Crystal & Symmetry & Case & Functional & Long-time d-shell moment in the paramagnet (maximum over sites) [μ_B] & max. d-shell μ_inst [μ_B] \\
\hline
MnPtCu2 & P4/mmm & at 5 GPa & PBEsol+DMFT & 3.781 & 3.888 \\